Computed values

clean InAs(110) surface, reaction Te(C2H5)2(g) → TeC2H5* + C2H5* (dissociative adsorption; TeC2H5 goes to the In atom and C2H5 to the As atom) at two bonded surface atoms (bare In and bare As), cell cross-section 1.57 nm² parallel to the surface
functional: r2SCAN+rVV10
Te-In distance at the transition state (a bond that the reaction forms): 2.92 Å
C-As distance at the transition state (a bond that the reaction forms): 2.65 Å
Te-C distance at the transition state (a bond that the reaction breaks): 2.99 Å
lower bound on the transition state's imaginary frequency: 283 cm-1

alpha-alumina (space group R-3c), C_Al-Si_Al complex, charge +1, C3 symmetry, atom: the defect's Si, with 6 O as neighbours
functional: r2SCAN
on-site force constant (stiffest axis, with all other atoms held): 29.2 eV/Å²
on-site force constant (middle axis, with all other atoms held): 29.1 eV/Å²
on-site force constant (softest axis, with all other atoms held): 23.0 eV/Å²

hafnium oxide (space group Pca2_1), C_O-H_i complex, charge +1, at a 3-fold site of O, C1 symmetry, atom: the defect's H, with 1 C and 1 Hf as neighbours
functional: r2SCAN
single-atom (Einstein) wavenumber (stiffest axis, with all other atoms held): 2949 cm-1
single-atom (Einstein) wavenumber (middle axis, with all other atoms held): 1187 cm-1
single-atom (Einstein) wavenumber (softest axis, with all other atoms held): 843 cm-1

transition state for O penetration into the Cu(111) surface, the weakest-bound atom of a 5.9 O atoms/nm² adlayer (3 per cell), others kept on the surface, between its most stable site within 2.15 Å below the surface and that 2.15–4.3 Å deep
functional: rev-vdW-DF2
remark: the saddle leads to a state with another adatom moved
height of O above the clean surface's top atoms: -2.07 Å
distance from O to the nearest Cu: 1.79 Å
distance from O to the nearest other O of the layer: 3.89 Å
Bader charge of O: -0.99 e

MFM capacitor at V = 0 (film: Pca21 HfO2 (001), both electrodes: TiN (111) with Ti termination), 8 cation planes thick, rock-salt TiN strained to fit the film, abrupt single-domain model, polarization counted from cubic fluorite, with 1/2 O removed and 1/2 F added for each outermost cation at its top interface, polarized away from the top interface, planes counted from the interface that the polarization points away from
functional: r2SCAN+rVV10
remark: not checked against measurements
mean cation Bader charge in cation plane 7: 2.64 e
mean cation Bader charge in cation plane 8: 1.90 e

the reaction ZrI4* + AlH2* → AlH2I* + ZrI3* on Al-terminated D023-ZrAl3(110)
functional: RPBE//rev-vdW-DF2
activation barrier from the separately adsorbed reactants: 0.99 eV

heavily doped GaP (F-43m) with 1.56% substitution of Ga by Sn ([Sn] = 3.9×10²⁰ cm⁻³), periodic charge-neutral doping, pristine r2SCAN lattice constants, SOC not included
functional: r2SCAN
remark: the same calculation in HSE06 missed its lab check
calculated change in the band gap on doping (between the host-like band edges): -0.028 eV

zirconium carbide (space group Fm-3m), vacancy-mediated Na diffusion, Zr-site substitutional–vacancy pair, vacancy also on the Zr site
functional: PBEsol on r2SCAN geometries
remark: not checked against measurements
solute-vacancy binding energy (positive if they attract): 3.56 eV

amorphous 1:3:2 indium-gallium-zinc oxide, Ga atom (bonded to 4 O; 3.09 Å from the defect) at an O vacancy with one H 2.1 Å away (charge -1; as H on metal; the missing O was bonded to 1 In, 1 Ga and 1 Zn; the metals nearest to the vacant site are Zn at 1.5 Å, Ga at 1.6 Å, In at 2.4 Å, Ga at 3.1 Å and Zn at 3.3 Å)
functional: HSE06 on r2SCAN geometries
remark: such values missed their lab check; a learned potential made the glass; the structure isn't a minimum in HSE06; metals trap two of the electrons, and in HSE06 such forms are almost never as stable as charge +1
quadrupole coupling C_Q of ⁷¹Ga: 16.5 MHz

IrCl(CO)3 adsorbed on Ir(111) precovered with 5.8 CH3 per nm², 1.03 nm² cell
functional: rev-vdW-DF2
remark: this method missed its lab check on clean surfaces; an adsorbed state may be short-lived; it may split as it lands
change in adsorption energy from the clean surface (positive if weaker): 1.04 eV

α-quartz SiO2 (space group P3221), C on Si's site next to a vacancy of Si, charge -3, spin 1/2, about C1 symmetry, nucleus: C with 3 O at 1.20 to 1.35 Å, part of the defect, 8.78 Å from the atom with the most spin
functional: DD-PBE0 on HSE06 geometries
remark: HSE06, which gave the structure, may spread the hole too far
isotropic ¹³C hyperfine coupling a: 0.00 MHz
axial ¹³C hyperfine coupling b (A∥ = a + 2b): 0.07 MHz
net spin on the atom (in its Voronoi cell): 0.000 electrons

gas-phase reaction Ga(SiH3)3 → Ga(SiH3)2 + SiH3
functional: a collision-limit estimate on ωB97M-V//PBE0-D3(BJ)
remark: not checked against measurements
log10 of an upper bound on the high-pressure rate constant in s⁻¹ (200 °C): -12.0
log10 of an upper bound on the high-pressure rate constant in s⁻¹ (300 °C): -6.6
log10 of an upper bound on the high-pressure rate constant in s⁻¹ (400 °C): -2.9

bare Ta(110), O atom (bonded to H and C, and to Ta of the surface) of intact adsorbed acetylacetone (enol), coverage 0.81 per nm²
functional: RPBE ΔSCF on r2SCAN+rVV10 geometries
remark: not checked against measurements
core-level O 1s binding-energy shift (relative to O bonded to H and C in gaseous Hacac, after adding the adsorbate-free surface's work function): -0.34 eV

F-terminated Si0.5Ge0.5(100)-(2×1) with one F per dimer atom, etch step (*Si)SiF3 + *Ge-F → *Si-*Ge + SiF4(g), where the two that stay were already bonded before the step (SiF4 leaving, with a neighbour's F; once the site has reacted with 2 F2), at the Si initially coordinated to three F (1.56, 1.58, 1.60 Å) and one Si (2.33 Å), cleavage of its 2.33 Å bond, 1.22 nm² surface cell
functional: RPBE//r2SCAN+rVV10
remark: r2SCAN+rVV10 missed its lab check on barriers; may include the relief of strain in an etched pit; one random arrangement of the alloy
reverse barrier (from the adsorbed products): 1.21 eV

amorphous In-Ga-Zn oxide (In:Ga:Zn = 1:1:4), Zn atom (bonded to 4 O; to 5 O without the defect; 2.48 Å from the defect) at an O vacancy (charge +2; the missing O was bonded to 1 Ga and 3 Zn; nearest metals Ga at 1.8 Å, Zn at 2.0 Å, Zn at 2.3 Å, Zn at 2.5 Å and Ga at 2.9 Å)
functional: HSE06 on r2SCAN geometries
remark: such values missed their lab check; a learned potential made the glass; the sign means little, as η is near 1
quadrupole coupling C_Q of ⁶⁷Zn: -23.9 MHz

Mo Σ5 (001) twist GB (bcc) with Au, solute coverage of one atom per 0.99 nm²
functional: RPBE
remark: the same calculation in r2SCAN missed its lab check
segregation energy from a substitutional site in bulk Mo (negative if bound) (most stable site): -1.12 eV